DFT results

- Bi4P4TeS5 (P2/m): AM05 (remark: doubtful: the cell and its end members may not have kept one structure) mixing energy relative to Bi2P2Te3 and Bi2P2S3 in the R-3m structure 42.14 meV per atom
- Bi2P2Te2S (P2/m): r2SCAN meta-GGA (remark: doubtful: it includes the strain energy of another functional's geometry) mixing energy relative to Bi2P2Te3 and Bi2P2S3 in the R-3m structure -0.331 meV per atom